AM05 run on BeTe (space group F-43m) finished: theoretical smallest direct gap = 3.590 eV [measured: smallest direct gap 4.1 eV (zinc blende, 300 K, optical reflection)]